DFT results

compound  space group  functional  mean current spin polarization ⟨P⟩ (e-ph scattering only) [%]  maximum current spin polarization in any direction (electron–phonon scattering only) [%]  absolute value of the average spin polarisation of the phonon-limited current [%]  smallest principal value of the phonon-limited resistivity tensor at 300 K [uOhm cm]
Fe13Ga3  Amm2  DFT (PBEsol)  86  87  86  23.17
Ni14GaAs  P4/mmm  DFT (PBEsol)  73  77  73  14.10
Ni3Pd4  C2/m  DFT (PBEsol)  76  78  76  2.99
LaMn7O12  Im-3  DFT (PBEsol)  39  39  39  80.87
Fe4CoGe2  R-3m  DFT (PBEsol)  45  80  45  15.78